Hf3Si2 [P4/mbm] (crystal structure from r2SCAN) was studied in HSE06 + Boltzmann transport with a constant mean free path (remark: the same calculation in r2SCAN missed its lab check; a component's sign depends on the scattering that is assumed), where its ordinary weak-field Hall coefficient at 295 K (negative if electron-like) (field along a) equals -0.223 ×10⁻¹⁰ m³/C, its ordinary weak-field Hall coefficient at 295 K (negative if electron-like) (field along c) equals 2.02 ×10⁻¹⁰ m³/C and its ordinary weak-field Hall coefficient at 295 K (negative if electron-like) (averaged over directions) equals 0.523 ×10⁻¹⁰ m³/C.